| Compound | System | Method | Remark | Shift of the onset of the O K-edge absorption (relative to the same atom without the defect) [eV] | Shift of the centroid of the O K-edge absorption (relative to the same atom without the defect) [eV] |
|---|---|---|---|---|---|
| a-InGaZnO₄ | O atom (neighbours Ga at 1.95 Å (which has 3 O), Ga at 1.96 Å (5 O), In at 2.06 Å (4 O); 2.37 Å from the defect) at an O vacancy (charge 0; the missing O was bonded to 2 In, 1 Ga and 1 Zn; nearest metals Ga at 1.4 Å, In at 2.0 Å, Zn at 2.5 Å, In at 2.7 Å and Zn at 3.2 Å) | LAK with a full core hole on r2SCAN geometries | such values missed their lab check; a learned potential made the glass | -1.03 | 0.13 |